Computed values

| Formula | Symmetry | Case | Method | Result |
|---|---|---|---|---|
| Fe5Sb4 | I4/m | - | PBEsol | bulk elastic modulus 94 GPa |
| boron monoselenide | R-3m | - | HSE06+D3(BJ) | calculated bandgap 2.7 eV |
| CuAgZnSiS<sub>4</sub> | I-4 | - | r2SCAN | average volume per atom 19 Å^3/atom |
| KSrBr3 | Cmcm | Cl substituting for Br (next to 2 K and 2 Sr), 1 in 18 | PBEsol+D3(BJ) | calculated largest gap near E<sub>F</sub> 4.184 eV; calculated E<sub>gap</sub> (HOMO-LUMO) 4.184 eV |